Task: estimate the r²SCAN+rVV10 result for the removal of one surface atom as H2O(g) on a-HfO₂ (6.7 OH/nm²) with 3.3 HF/nm² adsorbed (1.20 nm² slab cell) (remark: not checked against measurements; a rebuilt layer, which a real surface needn't reach; an upper bound; one patch of a glass that a learned potential made).
Answer: lowest removal energy found among the sites, with any ligands supplied by the surface 0.95 eV

Q: What does r²SCAN+rVV10 give for non-polar orthorhombic (Pbcn) Hf0.5Zr0.5O2 with Zn on 3.12% of the cation sites and compensating vacancies on 1.56% of the O sites (stress-free, one quasi-random Zr16Hf15ZnO63 cell) (remark: not checked against measurements)?
A: The E − E_Pca2_1 is 99.8 meV per formula unit.